When CsK₂Au₂ (100) (Cmc2₁, #36) (film thickness 5.1 Å) is calculated with DFT-PBEsol, the γ_surf is 0.16 J m⁻².